Simulation summary

Calculations on L12 YIn₃ with PBE yield a bulk modulus B0 of 54 GPa.